First-principles data

B-doped layered hexagonal Al0.75Sc0.25N (8.33% of cation sites, layers held flat), lattice-matched in plane to wurtzite (0001), biaxially strained by +2%, one SQS supercell (Al32Sc12B4N48) / r2SCAN+rVV10 / Al effective coordination number: 3.9 / mean bond length at Al sites: 1.912 Å / B effective coordination number: 2.9 / mean bond length at B sites: 1.537 Å / Sc effective coordination number: 4.5 / mean bond length at Sc sites: 2.090 Å
tetragonal (P42/nmc) Hf0.5Zr0.5O2 with Al on 12.5% of the cation sites and Ta on 12.5% of the cation sites, stress-free, one quasi-random Hf12Zr12Al4Ta4O64 cell / r2SCAN+rVV10 (remark: the tetragonal cell is distorted, and is tetragonal only on average) / Al effective coordination number: 4.5 / mean bond length at Al sites: 1.857 Å / Hf effective coordination number: 6.2 / mean bond length at Hf sites: 2.105 Å / Zr effective coordination number: 6.4 / mean bond length at Zr sites: 2.130 Å
lanthanum-doped zinc blende Al0.67Sc0.33N, 4.17 at.% on the cation sublattice, σ = 0, single SQS configuration, Al30Sc16La2N48 / r2SCAN+rVV10 / Al effective coordination number: 4.0 / mean bond length at Al sites: 1.917 Å / Sc effective coordination number: 4.0 / mean bond length at Sc sites: 2.079 Å / La effective coordination number: 4.0 / mean bond length at La sites: 2.312 Å
wurtzite AlN co-doped with Zn (16.7% of cation sites) and Ti (16.7% of cation sites), (0001) film, +1% epitaxial strain, one Al32Zn8Ti8N48 SQS supercell / r2SCAN+rVV10 / Al effective coordination number: 3.9 / mean bond length at Al sites: 1.898 Å / Zn effective coordination number: 3.9 / mean bond length at Zn sites: 2.033 Å / Ti effective coordination number: 3.9 / mean bond length at Ti sites: 1.927 Å
polar orthorhombic (Pca21) Hf0.5Zr0.5O2 with Al on 6.25% of the cation sites and compensating vacancies on 1.56% of the O sites, clamped to the polar phase's (001) plane at -3% biaxial strain, in its own lowest orientation, one quasi-random Hf15Zr15Al2O63 cell / r2SCAN+rVV10 / Al effective coordination number: 5.1 / mean bond length at Al sites: 1.901 Å / Hf effective coordination number: 6.6 / mean bond length at Hf sites: 2.118 Å / Zr effective coordination number: 6.5 / mean bond length at Zr sites: 2.126 Å
P42/nmc tetragonal HfO2, Al on 12.5% of cation sites, compensating O vacancies on 3.12% of O sites, σ = 0, single SQS configuration, Hf28Al4O62 / r2SCAN+rVV10 (remark: the tetragonal cell is distorted, and is tetragonal only on average) / Al effective coordination number: 4.4 / mean bond length at Al sites: 1.823 Å / Hf effective coordination number: 6.5 / mean bond length at Hf sites: 2.125 Å / O effective coordination number: 3.1 / mean bond length at O sites: 2.076 Å
w-AlN:Sc with Sc at 33.3% of cation sites, (0001) film, +3% epitaxial strain, one Al32Sc16N48 SQS supercell / r2SCAN+rVV10 / Al effective coordination number: 4.0 / mean bond length at Al sites: 1.926 Å / Sc effective coordination number: 4.2 / mean bond length at Sc sites: 2.109 Å / N effective coordination number: 3.8 / mean bond length at N sites: 1.968 Å
Al0.67Sc0.33N:Mg,O (rock salt, Mg cation fraction 2.08%, O anion fraction 2.08%), σ = 0, single SQS configuration, Al31Sc16MgN47O / r2SCAN+rVV10 / Al effective coordination number: 5.8 / mean bond length at Al sites: 2.066 Å / Sc effective coordination number: 5.9 / mean bond length at Sc sites: 2.162 Å / Mg effective coordination number: 5.8 / mean bond length at Mg sites: 2.144 Å